Simulation summary

Crystal, Case, Method, Remark, Result
clean (111) facet of Cu, "reaction Ru(EtCp)2 → Ru(EtCp)* + EtCp* (Ru(EtCp)2 = bis(ethylcyclopentadienyl)ruthenium) at a full inhibitor layer of butyltrihydroxysilane (bound by Si(nBu)(OH)3 → SiC4H11O3* + ½ H2; 5.4 per nm²), 1.48 nm² cell", optB88-vdW//r²SCAN+rVV10, "not checked against measurements; a surface atom is drawn up, over an unknown barrier; from a constrained structure, not a true saddle; the reference layer relaxed to a lower form", apparent barrier (transition state vs. separated reactants) 3.67 eV; activation barrier from the adsorbed state 4.37 eV
a-HfO₂ with a surface OH coverage of 6.7 per nm², "reaction O-H* + Hf(NMe2)4 → O-Hf(NMe2)3* + HNMe2 (Hf(NMe2)4 = tetrakis(dimethylamido)hafnium) at a full inhibitor layer of imidazole (bound by imidazole + OH* → C3H3N2* + H2O; 3.3 per nm²), less one molecule per cell,, 1.19 nm² cell", optB88-vdW//r²SCAN+rVV10, "not checked against measurements; from a constrained structure, not a true saddle; one patch of a glass that a learned potential made", "apparent barrier (transition state vs. separated reactants) -1.35 eV; activation barrier from the adsorbed state 0.18 eV; transition-state destabilization by the inhibitor (positive if raised), inhibited minus uninhibited surface at their respective best sites 0.66 eV"
clean (0001) facet of Ru, "reaction Ir(MeCp)(chd) → Ir(MeCp)* + chd* (Ir(MeCp)(chd) = (1,3-cyclohexadiene)(methylcyclopentadienyl)iridium), 1.01 nm² cell", RPBE//r²SCAN+rVV10, r2SCAN+rVV10 missed its lab check on barriers; crowded by its periodic images; the saddle covers only part of the step, apparent barrier (transition state vs. separated reactants) 0.92 eV
bare TiN(100), "reaction [C2H3O2]* + Ru(EtCp)(NC4H4) → EtCp* + [C2H3O2]Ru(NC4H4)* (Ru(EtCp)(NC4H4) = (ethylcyclopentadienyl)(pyrrolyl)ruthenium) at a full inhibitor layer of acetic acid (bound by AcOH → C2H3O2* + ½ H2; 5.6 per nm²), 1.78 nm² cell", r²SCAN+rVV10, "not checked against measurements; from a constrained structure, not a true saddle", apparent barrier (transition state vs. separated reactants) 4.58 eV
a-SiO₂ with a surface OH coverage of 4.1 per nm², "reaction O-H* + TiI4 → O-TiI3* + HI at a full inhibitor layer of (dimethylamino)trimethylsilane (bound by SiMe3(NMe2) + H* → SiC3H9* + C2H7N; 2.8 per nm²), 1.45 nm² cell", optB88-vdW//r²SCAN+rVV10, not checked against measurements; one patch of a glass that a learned potential made; the slab has a lower form, "apparent barrier (transition state vs. separated reactants) 1.83 eV; activation barrier from the adsorbed state 2.47 eV; transition-state destabilization by the inhibitor (positive if raised), inhibited minus uninhibited surface at their respective best sites 2.34 eV; reaction energy with the products still adsorbed, referenced to the separated reactants 1.30 eV; ΔE_rxn (separated reactants → separated products) 1.32 eV"
clean (110) facet of W, "reaction MoF6 → MoF5* + F* at a full inhibitor layer of (dimethylamino)trimethylsilane (bound by SiMe3(NMe2) → SiC5H14N* + ½ H2; 2.0 per nm²), 1.48 nm² cell", rev-vdW-DF2//r²SCAN+rVV10, "not checked against measurements; an unconfirmed saddle; the inhibitors move aside, over an unknown barrier", "apparent barrier (transition state vs. separated reactants) -2.91 eV; transition-state destabilization by the inhibitor (positive if raised), inhibited minus uninhibited surface at their respective best sites -0.30 eV"